PBEsol run on VW8Mo4 (R-3m), (10-11) surface, 11.4 Å film finished: work function = 4.17 eV
r²SCAN+D3(BJ)-ATM run on SrPdAgAs2 (P4/nmm), (100) surface, 6.6 Å film finished: density of states within about 0.2 eV of the Fermi level = 0.653 states/eV per atom